First-principles data

Ti2GeC MAX phase (P63/mmc), (10-10) surface by the study of adsorption in HSE06+D4 (starting from r2SCAN's structures) => HSE06+D4 adsorption energy of hydrogen -0.01 eV
BeLi$_{2}$GeO$_{4}$ (I$\bar{4}$, no. 82) by r2SCAN meta-GGA => formation energy from the elements -2.35 eV/atom
NbCd$_{7}$Hg$_{8}$Te$_{8}$S$_{8}$ (P1, no. 1) by r2SCAN+rVV10 => average volume per atom 29.8 Å³/atom
RhSc$_{3}$Si$_{3}$ (Pnma, no. 62), compare: mixture by DFT-LDA => volume V calculated within the local density approximation (LDA) 16.28 Å³/atom, E$_{f}$ (LDA) -1.046 eV/atom, largest magnetic moment on any atom from DFT-LDA 0.00 μB
AuSbTe (C2/m, no. 12) by r2SCAN+rVV10 => density ρ 8.39 g/cm3, formation energy with respect to competing phases 209 meV per atom, cohesive energy E$_{c}$ 2.95 eV/atom, N(E$_{F}$) 0.29 per eV per atom
Ga$_{2}$Si$_{2}$O$_{7}$ (C2/m, no. 12) by r2SCAN meta-GGA => density ρ 4.47 g/cm3, formation energy with respect to competing phases 60 meV per atom, cohesive energy E$_{c}$ 5.71 eV/atom
Ga$_{9}$Pt$_{2}$Y$_{3}$ (Immm, no. 71) by r2SCAN+rVV10 => net magnetic moment μ 0.00 μ_B/atom
Nb$_{8}$FeCa$_{7}$F$_{48}$ (P$\bar{1}$, no. 2) by r2SCAN meta-GGA => density ρ 2.99 g/cm3, formation energy with respect to competing phases 42 meV per atom, cohesive energy E$_{c}$ 5.30 eV/atom